Calculated properties

| compound | case | functional | remark | core-level Hf 4f7/2 binding-energy shift (relative to the substrate's own line) [eV] | initial-state part of the Hf 4f7/2 shift (relative to the substrate's own line) [eV] | final-state (screening) part of the Hf 4f7/2 shift (relative to the substrate's own line) [eV] |
|---|---|---|---|---|---|---|
| amorphous HfO2 with 6.7 F per nm² | surface Hf atom (bonded to 6 O, and to Cl of the adsorbate; 3.5 Å below the adsorbate-free surface's top heavy atom) beside reacted Si2Cl6 (split into Cl5FSi2 (with F from the slab, on Hf) and Cl (on Hf)), coverage 0.84 per nm² | r²SCAN ΔSCF on r²SCAN+rVV10 geometries | its lab check passed, but had no case like this; one small patch, and a learned potential made the glass; the surface is metastable, as it has a lower form; other products may be lower; less sure for a transition metal in a compound | 0.36 | 0.40 | -0.04 |